Computed values

ωB97X-D3(BJ) gives gaseous AlCl(NHtBu)⁻ (singlet, anion of: (tert-butylamido)chloroaluminium) an E_ZPE of 3.782 eV.